At the r2SCAN with semicore states level, the 24 Ga atoms in amorphous InGaZnO4 (defect-free, quenched sample 1) (remark: such values missed their lab check; a learned potential made the glass) shows a mean size of the quadrupole coupling C_Q of ⁷¹Ga (over all) of 17.1 MHz, a mean size of the quadrupole coupling C_Q of ⁷¹Ga (over the 19 bonded to 4 O) of 16.3 MHz and a mean size of the quadrupole coupling C_Q of ⁷¹Ga (over the 5 bonded to 5 O) of 20.5 MHz.